Simulation summary

rev-vdW-DF2 run on gallium aluminum oxide (GaAlO3) [No. 160], +1.5% isotropic strain within the (0001) plane (remark: doubtful) finished: mean in-plane normal stress in the tension-positive convention = -1.329 GPa
HSE06 run on Li4Zn4AsP3 [No. 215] (remark: doubtful: it includes the strain energy of another functional's geometry) finished: energy of mixing ΔE_mix (reference states: LiZnP and LiZnAs, both in space group F-43m) = 3.562 meV per atom